{"formula": "Pt3Te8", "sg": "No. 148", "xc": "PBEsol with the coupling to phonons, with spin-orbit coupling", "electronic heat capacity coefficient γel (SOC included) [mJ/(mol K²)]": 22.46}
{"formula": "Ta2Te2Se", "sg": "No. 11", "xc": "PBEsol with the coupling to phonons, with spin-orbit coupling", "electronic heat capacity coefficient γel (SOC included) [mJ/(mol K²)]": 6.40}